{"formula": "(0001) hexagonal Ti4Al3 surface", "sg": "No. 176", "case": "9.0 Å slab", "xc": "SG4", "density of states N(E) averaged over approximately EF ± 0.2 eV [states/eV per atom]": 1.135}
{"formula": "hexagonal BN", "sg": "No. 187", "case": "point defect Au_B (site 1 of 2), x_Au = 5.56%", "xc": "vdW-DF2", "cell spin magnetic moment [μ_B]": 2, "largest single-site spin moment (m_max) [μ_B]": 0.351}
{"formula": "monoclinic Zr3Co2Ga4", "sg": "No. 12", "xc": "DFT (PBEsol)", "formation energy from the elements [eV per atom]": -0.57}
{"formula": "(101) tetragonal Nb2Co2In surface", "sg": "No. 127", "case": "4.2 Å slab", "xc": "r2SCAN meta-GGA", "mean nearest-neighbour distance [Å]": 2.342, "film thickness (nucleus to nucleus) [Å]": 3.377, "shortest interatomic distance d_min [Å]": 2.199}
{"formula": "(101) tetragonal Fe2Co2Pd surface", "sg": "No. 139", "case": "10.9 Å slab", "xc": "r2SCAN meta-GGA", "net magnetization [μ_B/atom]": 1.99}
{"formula": "orthorhombic ScZr2Fe", "sg": "No. 62", "xc": "SevenNet-l3i5 (machine-learned potential)", "G_VRH [GPa]": 24.38, "Young's modulus E in the Hill approximation [GPa]": 67.08, "ν_VRH": 0.376}
{"formula": "tetragonal Ir5CoAl4", "sg": "No. 123", "xc": "PBEsol+DMFT", "largest long-lived d-shell local moment in the paramagnetic state [μ_B]": 1.824, "maximum instantaneous local moment of a d shell [μ_B]": 2.012}
{"formula": "Rh2CoAl4", "sg": "P4/mmm", "case": "neutral Rh-on-Co antisite, 28-atom cell, from the pure elements", "xc": "r2SCAN+rVV10", "remark": "doubtful: it includes the strain energy of another functional's geometry", "energy of formation [eV]": -1.27}
{"formula": "tetragonal Ti5S4", "sg": "No. 87", "case": "point defect Se_S, site fraction 1/12", "xc": "DFT-LDA", "remark": "doubtful: it includes the strain energy of another functional's geometry", "substitutional energy [eV]": 0.85}
{"formula": "tetragonal ordered MgIn0.8Al0.2", "sg": "No. 123", "xc": "MS-PBEl", "remark": "doubtful: it includes the strain energy of another functional's geometry", "formation energy from the elements [eV per atom]": -0.11}
{"formula": "rhombohedral ZnBi2MnO6", "sg": "No. 146", "xc": "r2SCAN+rVV10", "calculated largest gap near EF [eV]": 1.457, "calculated HOMO-LUMO energy gap ΔEHL [eV]": 1.457}
{"formula": "cubic MnAl", "sg": "No. 221", "case": "point defect Ni_Mn, site fraction 1/16", "xc": "PBEsol+DMFT", "largest long-lived d-shell local moment in the paramagnetic state [μ_B]": 2.732, "maximum instantaneous local moment of a d shell [μ_B]": 3.069}
{"formula": "orthorhombic BeCdSe2", "sg": "No. 33", "xc": "PET-OMat-S (machine-learned potential)", "formation energy from the elements [eV per atom]": -0.69}
{"formula": "triclinic NaPSe3", "sg": "No. 2", "case": "point defect Vac_Se^0 (site 1 of 3), vs. pure elements, 30 atoms/cell", "xc": "r2SCAN meta-GGA", "remark": "doubtful: it includes the strain energy of another functional's geometry", "energy of formation [eV]": 0.99}
{"formula": "orthorhombic Lu2PdCu", "sg": "No. 26", "xc": "HSE06 hybrid DFT", "density of states N(E) averaged over approximately EF ± 0.4 eV [states/eV per atom]": 0.512}
{"formula": "FrRb2TaTe4", "sg": "I-42m", "case": "(100) surface, 8.7 Å film", "xc": "HSE06 hybrid DFT", "specific surface energy [J m-2]": 0.13}